First-principles data

We ran CCSD(T)//ωB97X-D3(BJ) on the AlCl(NH2) + Cl⁻ channel of DEA to gaseous AlCl2(NH2) (remark: not checked against measurements) and found that its thermodynamic threshold energy at 0 K is 1.58 eV.
We ran hybrid DFT (HSE06) on interstitial O in diamond cubic Si (Fd-3m) (in its lowest form at each charge) and found that its minimum principal component of the elastic dipole tensor for q = 0 (positive = expansive) is 2.6 eV, its middle principal value of the elastic dipole tensor P_ij at q = 0 (positive = expands the crystal) is 2.6 eV and its highest principal component of the elastic dipole tensor, P_max (charge state 0, positive for expansion of the host) is 17.9 eV.
We ran PBEsol + harmonic transition-state theory on rescaled r2SCAN geometries and vibrations on interstitial I (I_i) diffusion in Al3Sc (Pm-3m) (at rest I takes a site of Al and pushes that atom out, under 1 bar each of HI and H2, as if the solution stayed dilute and no compound formed) (remark: not checked against measurements; the small cell strains the interstitial, raising its energy; the small cell strains the saddle, raising its energy) and found that its log10 P (permeability in atoms/m/s, T = 100 °C) is -71.1, its log10 P (permeability in atoms/m/s, T = 400 °C) is -31.8 and its log10 P (permeability in atoms/m/s, T = 800 °C) is -13.5.
When a 4-layer stack of WSe2 in AbA BcB CaC AbA stacking (sites lettered from the bottom, anions in capitals) is calculated with DFT (LDA) (remark: not checked against measurements), the vertical distance between the adjacent surface atomic planes of layers 1 and 2, counted from the bottom is 3.079 Å, the vertical distance between the adjacent surface atomic planes of layers 2 and 3, counted from the bottom is 3.086 Å and the vertical distance between the adjacent surface atomic planes of layers 3 and 4, counted from the bottom is 3.080 Å.
We ran rev-vdW-DF2//r2SCAN+rVV10 on RuO4 adsorbed on Ir(111) (clean surface) (simulation cell cross-section 1.02 nm²) (remark: this method missed its lab check on desorption; a lower, reacted state exists) and found that its molecular adsorption energy (negative if bound) is -2.81 eV.
When the RuHCl(CO)3* + H* → RuCl(CO)3* + H2* step on the (0001) surface of Ru is calculated with r2SCAN+rVV10//rev-vdW-DF2 (remark: the same calculation in rev-vdW-DF2 missed its lab check; a ligand is bound by another atom than usual; only an estimate, as no saddle converged), the activation energy relative to the separately adsorbed reactants is 0.99 eV.
We ran B2GP-PLYP-D3(BJ)//ωB97X-D3(BJ) on the gas-phase dissociative ionization e⁻ + CrO2H(OiPr) → CrO2(OiPr) + H⁺ + 2 e⁻ (remark: not checked against measurements; the double hybrid and the other functionals disagree; spin-contaminated) and found that its thermodynamic threshold energy at 0 K is 18.30 eV.
When the gallium–iodine neutral-atom pair in isolation (lowest-energy state found, separate α and β spatial orbitals) is calculated with scalar-relativistic ωB97M-V (remark: unlike r2SCAN's), the net unpaired electron count at an internuclear distance of 0.6 Å is 2.
When the gas-phase reaction ZnCp2 + H2O → ZnCp(OH) + CpH is calculated with PBE0-D3(BJ), the magnitude of the imaginary frequency at the transition state is 830 1/cm, the TS O-H bond distance (cleaving bond) is 1.390 Å, the TS Zn-C bond distance (cleaving bond) is 3.057 Å, the internuclear distance of the partially formed C-H bond in the activated complex is 1.288 Å and the internuclear distance of the partially formed Zn-O bond in the activated complex is 1.898 Å.
When a free-standing (110) film of 10 cation layers cut from zinc blende (F-43m) AlN (Miller indices referred to a 4.4 × 4.4 × 4.4 Å cell, 2×2 surface cell, 5 H2O adsorbed per 54 Å² cell on each surface) is calculated with LDA on r2SCAN+rVV10 geometries (remark: not checked against measurements), the excess energy over bulk wurtzite (space group P63mc) and isolated H2O at 0 K is -263.4 meV per cation and the energy of the crystal that it was cut from relative to the bulk wurtzite (P63mc) phase is 45.3 meV per cation.
We ran HSE06 on r2SCAN+rVV10 geometries on scandium-doped wurtzite GaN (33.3% of cation sites) with dopants only in alternate basal planes (no applied stress, Ga32Sc16N48 supercell, polarization reversed uniformly by way of the layered hexagonal phase) (remark: not checked against measurements) and found that its polarization switching barrier is 223.0 meV per formula unit.
We ran B2GP-PLYP-D3(BJ)//ωB97X-D3(BJ) on the gas-phase ion-pair formation e⁻ + Ga(NEt2)2 → Ga(NEt2)⁺ + NEt2⁻ + e⁻ (remark: not checked against measurements) and found that its thermodynamic threshold energy at 0 K is 7.67 eV.
We ran PBE0-D3(BJ) on gaseous ZrCl4(PMe3) and found that its Zr-Cl bond length (central atom to ligand) is 2.359 Å, its Zr-P bond length (central atom to ligand) is 2.791 Å, its central Zr atomic charge from intrinsic atomic orbitals is 1.20 e and its Bader charge of the central Zr atom is 2.37 e.
We ran rev-vdW-DF2 on inward diffusion of F at the Al-terminated γ-TiAl(110) surface (indices of the four-atom cell, 1.5 F atoms/nm², from its most stable site up to 2.15 Å deep to that 2.15 to 5 Å deep) (remark: not checked against measurements) and found that its ZPE-uncorrected overall barrier is 0.63 eV, its ZPE correction to the activation energy is -0.01 eV and its attempt frequency at 300 °C is 5.7e+12 s⁻¹.
We ran optB88-vdW//rev-vdW-DF2 on SiH3 adsorbed on Co/Si-terminated CoSi(100) (remark: the same calculation in rev-vdW-DF2 missed its lab check) and found that its ΔE_f [SiH4(g)/H2(g) reference] is -1.03 eV.
We ran hybrid DFT (HSE06) on a Zr atom (bonded to 7 O at 2.04 to 2.33 Å; 6.4 Å into the orthorhombic Hf0.5Zr0.5O2 from the interface) in a stack of Hf0.5Zr0.5O2 (orthorhombic, (100) orientation) on Al2O3 (amorphous) (remark: one small model of the interface; the alloy is an ordered stand-in) and found that its Zr IAO charge (ground state) is 1.62 e.